Computed values

the reaction Ru(cymene)(tmm)* → Ru(cyclo[C(C(CH3)2)CHCHC(CH3)CHCH])(tmm)* + H* on Ru(0001) (cymene: p-cymene, tmm: trimethylenemethane) was studied in rev-vdW-DF2 (remark: this method missed its lab check), where its activation barrier from the adsorbed reactant equals 0.20 eV and its energy of the transition state relative to the gas-phase reactant equals -1.60 eV.

H2* → 2 H* on C6H6-precovered Mo(110) (2.3 C6H6/nm²) (1.75 nm² surface supercell) was studied in optB88-vdW//rev-vdW-DF2 (remark: the same calculation in rev-vdW-DF2 missed its lab check on clean surfaces' barriers), where its activation barrier from the adsorbed reactant equals 0.05 eV, its reverse activation barrier from the separately adsorbed products equals 0.97 eV and its energy of the transition state relative to the gas-phase reactant equals -0.33 eV.

the F-transfer step from adsorbed CF2 to the Rh(211) surface, CF2* → CF* + F* was studied in optB88-vdW//rev-vdW-DF2 (remark: the same calculation in rev-vdW-DF2 missed its lab check), where its activation barrier from the adsorbed reactant equals 0.61 eV.

Within RPBE//rev-vdW-DF2, the decomposition of adsorbed BH2N(C(CH3)(NCH(CH3)2))(CH(CH3)2) to adsorbed N,N'-diisopropylacetamidinate and adsorbed BH2 on Cu(111) (iPr-amd: N,N'-diisopropylacetamidinate) (remark: the reactant is unbound in this method, so this means little) is found to have an activation barrier from the adsorbed reactant of 1.34 eV.

Within optB88-vdW//rev-vdW-DF2, loss of one H from SiHOC(CH3)(CHC(CH3)(O))* to form SiOC(CH3)(CHC(CH3)(O))* and H* on iridium (211) (remark: the same calculation in rev-vdW-DF2 missed its lab check) is found to have an activation barrier from the adsorbed reactant of 0.87 eV.